First-principles data

- CeY2PuO8 [Pmmm]: r2SCAN+U mean Bader atomic volume of cerium 15.0 Å³, mean Bader atomic volume of yttrium 11.8 Å³, mean Bader atomic volume of plutonium 13.5 Å³, mean Bader atomic volume of oxygen 12.6 Å³